Calculated properties

Crystal & Space group & System & Theory & Calculated smallest valence-to-conduction band gap at the same k-point [eV] \\
\hline
trigonal Cd3 Mg3 Se1 Te5 & #156 & biaxial ε$_{∥}$ = +1.2%, (10$\bar{1}$0) plane & PBE0@PBE & 2.015 \\